formula  functional  remark  result
individual Ru atom on an uncovered GaAs(110) substrate  DFT (PBEsol)  the same calculation in r2SCAN+rVV10 missed its lab check on barriers; it lies within the top layers, so is no ordinary adatom; functionals disagree on its spin  adatom migration barrier for hopping in the most favourable direction 1.344 eV; activation energy for adatom hopping in the second easiest direction 2.432 eV
single Co atom adsorbed on the Cu(111) surface at 1/4 ML S coverage  r2SCAN+rVV10  not checked against measurements; the added element's arrangement is assumed  adatom migration barrier for hopping in the most favourable direction 0.493 eV